Calculations on polar orthorhombic (Pca21) HfO$_{2}$ with La on 12.5% of the cation sites and Ta on 12.5% of the cation sites (zero stress, one Hf$_{24}$La$_{4}$Ta$_{4}$O$_{64}$ SQS supercell, coherent switching path through the t-phase) with r2SCAN+rVV10 (remark: not checked against measurements; the polar phase is strongly distorted; the tetragonal structure is no minimum here, so the path may pass by others) yield an energy barrier for polarization reversal of 34.0 meV per formula unit, an E$_{reversed}$ − E$_{initial}$ (dopants fixed in place) of -9.8 meV per formula unit and a switched charge density along c divided by two (P$_{s}$) of 41.0 μC/cm2. Calculations on Si-doped polar orthorhombic ZrO$_{2}$ (Pca2₁) with Si on 3.12% of cation sites (σ = 0, one Zr$_{31}$SiO$_{64}$ SQS supercell, coherent polarization reversal with polar/spacer layer exchange) with DFT-PBEsol (remark: not checked against measurements) yield an energy barrier for polarization reversal of 24.5 meV per formula unit, an E$_{reversed}$ − E$_{initial}$ (dopants fixed in place) of 0.1 meV per formula unit and a switched charge density along c divided by two (P$_{s}$) of 48.9 μC/cm2. Calculations on polar orthorhombic (Pca21) HfO$_{2}$ with Y on 12.5% of the cation sites and Nb on 12.5% of the cation sites (zero stress, single Hf$_{24}$Y$_{4}$Nb$_{4}$O$_{64}$ SQS, lowest-energy unconstrained switching path found, 32 f.u. reversed) with HSE06 on r2SCAN+rVV10 geometries (remark: not checked against measurements) yield an energy barrier for polarization reversal of 26.5 meV per formula unit. Calculations on La,Sc-codoped polar orthorhombic (Pca2_1) HfO$_{2}$ with La on 6.25% and Sc on 6.25% of the cation sites and compensating vacancies on 3.12% of the O sites (zero stress, single Hf$_{28}$La$_{2}$Sc$_{2}$O$_{62}$ SQS, lowest-energy unconstrained switching path found, 32 f.u. reversed) with r2SCAN+rVV10 (remark: not checked against measurements) yield an energy barrier for polarization reversal of 39.5 meV per formula unit. With HSE06 on r2SCAN+rVV10 geometries, we obtain for Ce-doped polar orthorhombic HfO$_{2}$ (Pca2₁) with Ce on 3.12% of cation sites (zero stress, one Hf$_{31}$CeO$_{64}$ SQS supercell, coherent switching path through the t-phase) (remark: not checked against measurements) an energy barrier for polarization reversal of 73.1 meV per formula unit. Calculations on Ce-doped polar orthorhombic ZrO$_{2}$ (Pca2₁) with Ce on 6.25% of cation sites ((001) film, 0% biaxial strain, Zr$_{30}$Ce$_{2}$O$_{64}$ SQS cell, homogeneous polarization switching via the tetragonal phase) with HSE06 on r2SCAN+rVV10 geometries (remark: not checked against measurements) yield an energy barrier for polarization reversal of 33.6 meV per formula unit. With DFT-r2SCAN, we obtain for Ge-doped polar orthorhombic Hf$_{0.5}$Zr$_{0.5}$O$_{2}$ (Pca2₁) with Ge on 6.25% of cation sites ((001) film, -2% biaxial strain, Hf$_{15}$Zr$_{15}$Ge$_{2}$O$_{64}$ SQS cell, homogeneous polarization switching with polar and spacer layers interchanged) (remark: not checked against measurements) an energy barrier for polarization reversal of 40.4 meV per formula unit, an E$_{reversed}$ − E$_{initial}$ (dopants fixed in place) of 0.4 meV per formula unit and a switched charge density along c divided by two (P$_{s}$) of 49.9 μC/cm2. Calculations on Al,Si-codoped polar orthorhombic (Pca2_1) Hf$_{0.5}$Zr$_{0.5}$O$_{2}$ with Al on 6.25% and Si on 3.12% of the cation sites and compensating vacancies on 1.56% of the O sites (σ = 0, one Zr$_{15}$Hf$_{14}$Al$_{2}$SiO$_{63}$ SQS supercell, coherent polarization reversal with polar/spacer layer exchange) with DFT (LDA) (remark: not checked against measurements; the polar phase is strongly distorted) yield an energy barrier for polarization reversal of 28.0 meV per formula unit, an E$_{reversed}$ − E$_{initial}$ (dopants fixed in place) of 22.9 meV per formula unit and a switched charge density along c divided by two (P$_{s}$) of 37.2 μC/cm2. With DFT-r2SCAN, we obtain for Hf$_{0.5}$Zr$_{0.5}$O$_{2}$ (polar orthorhombic Pca2₁) doped with Ga on 6.25% of the cation sublattice and charge-balanced by vacancies on 1.56% of O sites ((111) film, 0% biaxial strain, Hf$_{15}$Zr$_{15}$Ga$_{2}$O$_{63}$ SQS cell, homogeneous polarization switching via the tetragonal phase) (remark: not checked against measurements; the tetragonal structure is distorted) an energy barrier for polarization reversal of 41.6 meV per formula unit, an E$_{reversed}$ − E$_{initial}$ (dopants fixed in place) of 33.1 meV per formula unit and a switched charge density along c divided by two (P$_{s}$) of 42.3 μC/cm2. Calculations on wurtzite ZnO with 25% Ca on the cation sublattice (zero stress, single Zn$_{36}$Ca$_{12}$O$_{48}$ SQS, lowest-energy unconstrained switching path found, 48 f.u. reversed) with DFT-PBEsol (remark: not checked against measurements) yield an energy barrier for polarization reversal of 41.7 meV per formula unit. Calculations on polar orthorhombic (Pca21) Hf0.5Zr0.5O2 with La on 6.25% of the cation sites, Al on 6.25% of the cation sites and compensating vacancies on 3.12% of the O sites (stress-free, one quasi-random Hf14Zr14La2Al2O62 cell, uniform polarization reversal with the polar and spacer layers swapping roles) with r2SCAN+rVV10 (remark: not checked against measurements; the polar phase is strongly distorted; includes an atom's hop to another site) yield an energy barrier for polarization reversal of 14.5 meV per formula unit, an E$_{reversed}$ − E$_{initial}$ (dopants fixed in place) of 2.0 meV per formula unit and a switched charge density along c divided by two (P$_{s}$) of 40.8 μC/cm2. With DFT-PBEsol, we obtain for wurtzite Al$_{0.67}$Sc$_{0.33}$N with 8.33% La on the cation sublattice ((0001) film with ε$_{xx}$ = ε$_{yy}$ = +2% in the film plane, one Al$_{28}$Sc$_{16}$La$_{4}$N$_{48}$ SQS supercell, all dipoles reversed together via the layered hexagonal structure) (remark: not checked against measurements) an energy barrier for polarization reversal of 155.7 meV per formula unit, an E$_{reversed}$ − E$_{initial}$ (dopants fixed in place) of 10.6 meV per formula unit and a switched charge density along c divided by two (P$_{s}$) of 88.9 μC/cm2. Calculations on wurtzite Al$_{0.83}$Sc$_{0.17}$N with 16.7% Ga on the cation sublattice (zero stress, one Al$_{32}$Sc$_{8}$Ga$_{8}$N$_{48}$ SQS supercell, coherent switching path through the planar layered-hexagonal structure) with r2SCAN+rVV10 (remark: not checked against measurements) yield an energy barrier for polarization reversal of 204.0 meV per formula unit and an E$_{reversed}$ − E$_{initial}$ (dopants fixed in place) of 2.3 meV per formula unit. With HSE06 on r2SCAN+rVV10 geometries, we obtain for wurtzite AlN with Zn on 16.7% of the cation sites and Si on 16.7% of the cation sites (stress-free, one quasi-random Al32Zn8Si8N48 cell, lowest unconstrained path found for polarization reversal in 48 formula units) (remark: not checked against measurements) an energy barrier for polarization reversal of 90.3 meV per formula unit. With HSE06 on r2SCAN+rVV10 geometries, we obtain for polar o-phase HfO$_{2}$ with Zr replacing 25% of the cations plane by plane, in adjacent cation planes normal to its b axis (no applied stress, Hf$_{24}$Zr$_{8}$O$_{64}$ supercell, polarity inversion in 32 f.u. via the lowest-energy unconstrained route found) (remark: not checked against measurements) an energy barrier for polarization reversal of 71.9 meV per formula unit. Calculations on Hf$_{0.5}$Zr$_{0.5}$O$_{2}$ (polar orthorhombic Pca2₁) doped with Ga on 6.25% of the cation sublattice and charge-balanced by vacancies on 1.56% of O sites (zero stress, single Hf$_{15}$Zr$_{15}$Ga$_{2}$O$_{63}$ SQS, lowest-energy unconstrained switching path found, 32 f.u. reversed) with r2SCAN+rVV10 (remark: not checked against measurements) yield an energy barrier for polarization reversal of 30.1 meV per formula unit. With DFT-r2SCAN, we obtain for Ge-doped polar orthorhombic ZrO$_{2}$ (Pca2₁) with Ge on 3.12% of cation sites (stress-free, one Zr$_{31}$GeO$_{64}$ SQS, homogeneous ferroelectric reversal, oxygen shifting across the cation planes via the Pbcm phase) (remark: not checked against measurements) an energy barrier for polarization reversal of 149.5 meV per formula unit, an E$_{reversed}$ − E$_{initial}$ (dopants fixed in place) of 0.1 meV per formula unit and a switched charge density along c divided by two (P$_{s}$) of 72.8 μC/cm2. Calculations on Hf$_{0.5}$Zr$_{0.5}$O$_{2}$ (polar orthorhombic Pca2₁) doped with Ba on 6.25% of the cation sublattice and charge-balanced by vacancies on 3.12% of O sites (stress-free, one Hf$_{15}$Zr$_{15}$Ba$_{2}$O$_{62}$ SQS, homogeneous ferroelectric reversal, oxygen shifting across the cation planes via the Pbcm phase) with DFT-r2SCAN (remark: not checked against measurements) yield an energy barrier for polarization reversal of 133.8 meV per formula unit, an E$_{reversed}$ − E$_{initial}$ (dopants fixed in place) of 0.2 meV per formula unit and a switched charge density along c divided by two (P$_{s}$) of 61.7 μC/cm2. Calculations on polar orthorhombic (Pca21) HfO2 with Y on 6.25% of the cation sites, Ce on 3.12% of the cation sites and compensating vacancies on 1.56% of the O sites (stress-free, one quasi-random Hf29Y2CeO63 cell, uniform polarization reversal with oxygen crossing the cation planes, through Pbcm) with HSE06 on r2SCAN+rVV10 geometries (remark: not checked against measurements) yield an energy barrier for polarization reversal of 187.4 meV per formula unit. With DFT-r2SCAN, we obtain for Pca2₁ Hf$_{0.5}$Zr$_{0.5}$O$_{2}$ with 3.12% Ta on cation sites and 1.56% N on anion sites (zero stress, single Zr$_{16}$Hf$_{15}$TaO$_{63}$N SQS, lowest-energy unconstrained switching path found, 32 f.u. reversed) (remark: not checked against measurements) an energy barrier for polarization reversal of 60.4 meV per formula unit. With DFT-PBEsol, we obtain for polar orthorhombic (Pca21) Hf0.5Zr0.5O2 with Y on 3.12% of the cation sites, Gd on 3.12% of the cation sites and compensating vacancies on 1.56% of the O sites (stress-free, one quasi-random Hf15Zr15YGdO63 cell, lowest unconstrained path found for polarization reversal in 32 formula units) (remark: not checked against measurements) an energy barrier for polarization reversal of 40.2 meV per formula unit. With DFT (LDA), we obtain for polar orthorhombic (Pca21) Hf0.5Zr0.5O2 with Y on 6.25% of the cation sites, Gd on 6.25% of the cation sites and compensating vacancies on 3.12% of the O sites (stress-free, one quasi-random Hf14Zr14Y2Gd2O62 cell, lowest unconstrained path found for polarization reversal in 32 formula units) (remark: not checked against measurements) an energy barrier for polarization reversal of 63.6 meV per formula unit. Calculations on polar orthorhombic (Pca21) Hf0.5Zr0.5O2 ((001) film at 0% biaxial strain, one quasi-random Hf16Zr16O64 cell, uniform polarization reversal with the polar and spacer layers swapping roles) with HSE06 on r2SCAN+rVV10 geometries (remark: not checked against measurements) yield an energy barrier for polarization reversal of 61.8 meV per formula unit. Calculations on polar orthorhombic ZrO$_{2}$ with both Ge substitution (6.25% of cation sites) and uncompensated O-site vacancies (3.12% of O sites) (σ = 0, one Zr$_{30}$Ge$_{2}$O$_{62}$ SQS supercell, coherent polarization reversal with polar/spacer layer exchange) with DFT (LDA) (remark: not checked against measurements) yield an energy barrier for polarization reversal of 40.7 meV per formula unit, an E$_{reversed}$ − E$_{initial}$ (dopants fixed in place) of 36.6 meV per formula unit and a switched charge density along c divided by two (P$_{s}$) of 43.8 μC/cm2.